Computed values

- cubic TiN (space group Fm-3m), vacancy-assisted ruthenium migration, at a N lattice site with a paired N vacancy, rich limits bounded by the pure elements or by spontaneously forming vacancies, no competing compounds included: PBEsol on r2SCAN geometries (remark: the same calculation in r2SCAN missed its lab check; diffusion in real samples may be far faster) activation energy of diffusion with equilibrium vacancies, Ti-rich 2.67 eV, activation energy of diffusion with equilibrium vacancies, N-rich 5.21 eV
- cubic NiAl (space group Pm-3m), vacancy-assisted tin migration, at an Al lattice site with a paired Al vacancy, rich limits bounded by the pure elements or by spontaneously forming vacancies, no competing compounds included: RPBE on r2SCAN geometries (remark: the same calculation in r2SCAN missed its lab check; an upper bound; diffusion in real samples may be far faster) activation energy of diffusion with equilibrium vacancies, Ni-rich 2.27 eV, activation energy of diffusion with equilibrium vacancies, Al-rich 3.32 eV
- trigonal W2C (space group P-31m), vacancy-assisted molybdenum migration, at a W lattice site with a paired W vacancy, rich limits bounded by the pure elements or by spontaneously forming vacancies, no competing compounds included: PBEsol on r2SCAN geometries (remark: the same calculation in r2SCAN missed its lab check; diffusion in real samples may be far faster) activation energy of diffusion with equilibrium vacancies, W-rich 4.64 eV, activation energy of diffusion with equilibrium vacancies, C-rich 4.54 eV
- hexagonal TaN (space group P-6m2), vacancy-assisted cobalt migration, at a Ta lattice site with a paired Ta vacancy, rich limits bounded by the pure elements or by spontaneously forming vacancies, no competing compounds included: RPBE on r2SCAN geometries (remark: the same calculation in r2SCAN missed its lab check; diffusion in real samples may be far faster) activation energy of diffusion with equilibrium vacancies, Ta-rich 5.33 eV, activation energy of diffusion with equilibrium vacancies, N-rich 3.44 eV
- cubic HfN (space group Fm-3m), vacancy-assisted silicon migration, at a N lattice site with a paired N vacancy, rich limits bounded by the pure elements or by spontaneously forming vacancies, no competing compounds included: PBEsol on r2SCAN geometries (remark: the same calculation in r2SCAN missed its lab check; diffusion in real samples may be far faster) activation energy of diffusion with equilibrium vacancies, Hf-rich 3.40 eV, activation energy of diffusion with equilibrium vacancies, N-rich 5.29 eV
- orthorhombic MoN (space group Pnma), vacancy-assisted aluminum migration, substituting for Mo, with an Mo vacancy partner, cell setting b < c < a, rich conditions bounded by the elemental phases or by spontaneous vacancy formation, other compounds neglected: optB86b-vdW on r2SCAN geometries (remark: the same calculation in r2SCAN missed its lab check; the perfect host can distort, which makes this less sure; a structure wasn't relaxed in its final electronic state; diffusion in real samples may be far faster) activation energy of diffusion with equilibrium vacancies, Mo-rich 3.62 eV, activation energy of diffusion with equilibrium vacancies, N-rich 2.55 eV
- Nb (space group Im-3m), W migration by the vacancy mechanism, on Nb's site, paired with a vacancy of Nb: optB86b-vdW on r2SCAN geometries (remark: the same calculation in r2SCAN missed its lab check on differences between solutes) diffusion activation energy at the equilibrium vacancy concentration 4.10 eV, diffusion activation energy at constant vacancy concentration 1.30 eV
- hexagonal TaSi2 (space group P6_222), vacancy-assisted platinum migration, at a Ta lattice site with a paired Ta vacancy, rich limits bounded by the pure elements or by spontaneously forming vacancies, no competing compounds included: DFT-r2SCAN (remark: this method missed its lab check; an upper bound; diffusion in real samples may be far faster) activation energy of diffusion with equilibrium vacancies, Ta-rich 8.82 eV, activation energy of diffusion with equilibrium vacancies, Si-rich 7.44 eV
- ZrN (space group Fm-3m), Si migration by the vacancy mechanism, on N's site, paired with a vacancy of N, rich limits set by the pure elements or spontaneous vacancies, ignoring other compounds: PBEsol on r2SCAN geometries (remark: the same calculation in r2SCAN missed its lab check; diffusion in real samples may be far faster) activation energy of diffusion with equilibrium vacancies, Zr-rich 3.27 eV, activation energy of diffusion with equilibrium vacancies, N-rich 6.25 eV
- Rh (space group Fm-3m), Mo migration by the vacancy mechanism, on Rh's site, paired with a vacancy of Rh: optB86b-vdW on r2SCAN geometries (remark: the same calculation in r2SCAN missed its lab check on differences between solutes; a lower, disordered structure isn't counted) diffusion activation energy at the equilibrium vacancy concentration 4.09 eV, diffusion activation energy at constant vacancy concentration 2.05 eV
- tetragonal CuAl2 (space group I4/mcm), aluminum diffusion via vacancies, self-diffusion, μ limits set by elemental reference phases or by vacancy formation energy reaching zero, no competing compounds included: optB86b-vdW on r2SCAN geometries (remark: the same calculation in r2SCAN missed its lab check; diffusion in real samples may be far faster) activation energy of diffusion with equilibrium vacancies, Cu-rich 1.66 eV, activation energy of diffusion with equilibrium vacancies, Al-rich 1.90 eV
- orthorhombic NiSi (space group Pnma), vacancy-assisted palladium migration, at a Si lattice site with a paired Si vacancy, cell axes ordered b < a < c, rich limits bounded by the pure elements or by spontaneously forming vacancies, no competing compounds included: RPBE on r2SCAN geometries (remark: the same calculation in r2SCAN missed its lab check; may not be converged with the cell's size; an upper bound; diffusion in real samples may be far faster) activation energy of diffusion with equilibrium vacancies, Ni-rich 1.79 eV, activation energy of diffusion with equilibrium vacancies, Si-rich 2.72 eV